[rev-vdW-DF2] the reaction acac* + HCOOH* → Hacac* + HCOO* on Ru(10-15), Hacac: acetylacetone (enol), acac: acetylacetonate (remark: this method missed its lab check; the barrier may be too low, as DFT didn't follow the whole path): activation barrier from the separately adsorbed reactants = 0.32 eV